Simulation summary

## Y$_{2}$FeB (yttrium iron boride) (space group R3m)
r2SCAN+rVV10 results
occupation n_4d per Y atom: 2.0
band center ε_4d − E$_{F}$ of occupied Y states: -1.71 eV
occupation n_3d per Fe atom: 6.8
band center ε_3d − E$_{F}$ of occupied Fe states: -2.16 eV
occupation n_2p per B atom: 2.7
band center ε_2p − E$_{F}$ of occupied B states: -2.81 eV

## Ca2Ag4Al5 (space group Fmmm)
r2SCAN results
formation energy per atom: -0.25 eV/atom

## Zr$_{3}$Ir$_{2}$Pd intermetallic (space group Cmmm)
r2SCAN results
unscreened plasma energy of the conduction electrons: 4.82 eV
minimum unscreened ħω_p over polarizations: 4.09 eV
lowest volume plasmon energy E$_{p}$: 11.67 eV
−Re(ε)/Im(ε) at a wavelength of 633 nm: 0.44
α$_{s}$ (opaque sample): 39 %
T$_{lum}$ (film thickness 10 nm): 35 %

## Ca2RhIr4B4 (space group Fmmm)
r2SCAN results
C$_{11}$: 403 GPa
C$_{12}$: 87.6 GPa
C$_{13}$: 103 GPa
C$_{22}$: 275 GPa
C$_{23}$: 123 GPa
C$_{33}$: 422 GPa

## CrTa2O5N (space group C2/m)
r2SCAN+U results
conduction-band effective mass: 1.30 m_0

## Ni$_{4}$GaAl$_{3}$ intermetallic (space group P4/mmm)
r2SCAN results
lightness (L*): 67
a* (CIELAB colour): -4
CIELAB yellow-blue coordinate b*: -10
metric chroma C*$_{ab}$: 11

## As1 Ca1 O6 V1 (space group P$\bar{3}$1c)
r2SCAN results
electron effective mass m$_{n}$* (density of states): 3.1 m_0
effective density of states for electrons at T = 300 K: 1.4e+20 per cm³
energy offset of the second conduction band from the first: 0.00 eV
effective hole mass: 4.3 m_0
hole density-of-states effective mass: 11 m_0
300 K effective density of valence-band states N$_{V}$: 9.6e+20 per cm³

## Hf$_{4}$NiIr intermetallic (space group I422)
r2SCAN results
atomic volume: 18.8 Å3/atom

## B2 H8 K1 Tl1 (space group R$\bar{3}$m)
r2SCAN results
B–H nearest-neighbor distance: 1.22 Å
K–H nearest-neighbor distance: 2.73 Å
Tl–H nearest-neighbor distance: 2.87 Å

## ErNi2B2C (space group I4/mmm)
r2SCAN results
unscreened plasma energy of the conduction electrons: 4.76 eV
minimum unscreened ħω_p over polarizations: 4.54 eV
lowest volume plasmon energy E$_{p}$: 19.55 eV
α$_{s}$ (opaque sample): 45 %
T$_{lum}$ (film thickness 10 nm): 26 %
width of the hyperbolic region: 0.00 eV

## Rb2Tl2HgBr6 (space group C2/m)
r2SCAN+rVV10 results
valence-band separation E$_{v1}$ − E$_{v2}$: 0.38 eV

## MgAuAs (magnesium gold arsenide) (space group F$\bar{4}$3m)
r2SCAN results
density of states at the Fermi level: 0.11 per eV per atom